Calculated properties

Crystal; Symmetry; Theory; Result
CaNi2P2Sr; P63/mmc, no. 194; r²SCAN; r2SCAN resistivity of a square wire of width 8 nm at room temperature 19.3 μΩ cm
B2C2InTi4; R3m, no. 160; r²SCAN; r2SCAN resistivity of a square wire of width 8 nm at room temperature 24.7 μΩ cm
GeHfTe; P4/nmm, no. 129; r²SCAN; r2SCAN resistivity of a square wire of width 8 nm at room temperature 70.4 μΩ cm
Ba2IrN2Pt; Pmmm, no. 47; r²SCAN; r2SCAN resistivity of a square wire of width 8 nm at room temperature 5.7 μΩ cm
P2W; Cmc21, no. 36; r²SCAN; r2SCAN resistivity of a square wire of width 8 nm at room temperature 59.7 μΩ cm
Al3CuLa; I4mm, no. 107; r²SCAN; "r2SCAN resistivity of a square wire of width 8 nm at room temperature 41.1 μΩ cm; electronic contribution to the thermal conductivity at room temperature 51 W/mK"
C49 HfSi2; -; r²SCAN; r2SCAN resistivity of a square wire of width 8 nm at room temperature 30.2 μΩ cm
H4NTi3; R-3m, no. 166; r²SCAN; r2SCAN resistivity of a square wire of width 8 nm at room temperature 28.5 μΩ cm
GeHSr; Cmcm, no. 63; r²SCAN; r2SCAN resistivity of a square wire of width 8 nm at room temperature 34.2 μΩ cm
Ac2Al2I; P63/mmc, no. 194; r²SCAN; r2SCAN resistivity of a square wire of width 8 nm at room temperature 39.5 μΩ cm
B4C2ThY; Pmm2, no. 25; r²SCAN; r2SCAN resistivity of a square wire of width 8 nm at room temperature 33.5 μΩ cm
Ir2Si2Sr; I4/mmm, no. 139; r²SCAN; r2SCAN resistivity of a square wire of width 8 nm at room temperature 26.4 μΩ cm
H4PtSr2; I4/mmm, no. 139; r²SCAN; r2SCAN resistivity of a square wire of width 8 nm at room temperature 72.8 μΩ cm
NaO3W; Im-3, no. 204; r²SCAN; r2SCAN resistivity of a square wire of width 8 nm at room temperature 16.2 μΩ cm
ThCr2Si2-type Co2ScSi2; -; r²SCAN; r2SCAN resistivity of a square wire of width 8 nm at room temperature 19.3 μΩ cm
Ni2P2Rb; I4/mmm, no. 139; r²SCAN; r2SCAN resistivity of a square wire of width 8 nm at room temperature 28.2 μΩ cm
H2N2Ti3; R-3m, no. 166; r²SCAN; r2SCAN resistivity of a square wire of width 8 nm at room temperature 29.2 μΩ cm
Zr3Re3Si2P; P-62m; r²SCAN; r2SCAN resistivity of a square wire of width 8 nm at room temperature 71.7 μΩ cm
ILa3P2; P-3m1, no. 164; r²SCAN; r2SCAN resistivity of a square wire of width 8 nm at room temperature 52.5 μΩ cm
Cu2GaHo2Si; P3m1, no. 156; r²SCAN; r2SCAN resistivity of a square wire of width 8 nm at room temperature 60.2 μΩ cm
Al2LaSi2; P-3m1, no. 164; r²SCAN; r2SCAN resistivity of a square wire of width 8 nm at room temperature 26.6 μΩ cm
Al6Ge2Ra; I4/mmm, no. 139; r²SCAN; r2SCAN resistivity of a square wire of width 8 nm at room temperature 17.4 μΩ cm
Lu2Ni2Sn; Immm; r²SCAN; r2SCAN resistivity of a square wire of width 8 nm at room temperature 34.2 μΩ cm
Heusler Cu2InTi; Fm-3m, no. 225; r²SCAN; r2SCAN resistivity of a square wire of width 8 nm at room temperature 29.2 μΩ cm
I2La; I4/mmm, no. 139; r²SCAN; r2SCAN resistivity of a square wire of width 8 nm at room temperature 59.4 μΩ cm
LaCl; P63/mmc; r²SCAN; r2SCAN resistivity of a square wire of width 8 nm at room temperature 22.8 μΩ cm
InNi2Ti; Fm-3m, no. 225; r²SCAN; r2SCAN resistivity of a square wire of width 8 nm at room temperature 63.8 μΩ cm
Zr2PTe2; P-3m1; r²SCAN; r2SCAN resistivity of a square wire of width 8 nm at room temperature 50.5 μΩ cm
Al3Li; P4/mmm, no. 123; r²SCAN; r2SCAN resistivity of a square wire of width 8 nm at room temperature 9.5 μΩ cm
AlCu2Sc; Fm-3m, no. 225; r²SCAN; r2SCAN resistivity of a square wire of width 8 nm at room temperature 22.3 μΩ cm
LaNi2Al5; Immm; r²SCAN; r2SCAN resistivity of a square wire of width 8 nm at room temperature 25.8 μΩ cm
HgSnYb; P63mc, no. 186; r²SCAN; r2SCAN resistivity of a square wire of width 8 nm at room temperature 75.0 μΩ cm